According to r²SCAN, orthorhombic CaCuOCl (space group Cmcm) has a formation energy per atom of -2.03 eV per atom.
According to r²SCAN, Hf2Pb2B (space group P-3m1) has a formation energy per atom of -0.26 eV per atom.